rVV10 run on BN in Fmm2 finished: energy relative to the P63/mmc phase = -0.14 meV per atom